{"compound": "orthorhombic Co1 La1 Ni4", "space_group": "Cmmm", "method": "r2SCAN meta-GGA", "formation energy [eV/atom]": -0.19, "measured": "Co1 La1 Ni4 (CaCu5 type, P6/mmm): formation enthalpy = -147.3 kJ/mol (298 K)"}
{"compound": "trigonal As2 Ba1 O8 Ti1", "space_group": "P-3", "method": "TASK", "optical absorption threshold at 10 per micron [eV]": 4.247, "reflectance (589 nm) [%]": 9.628, "refractive index at a wavelength of 589 nm": 1.900, "imaginary part of the refractive index at 589 nm": 0.000, "refractive index at a wavelength of 193 nm": 2.011, "imaginary part of the refractive index at 193 nm": 0.478}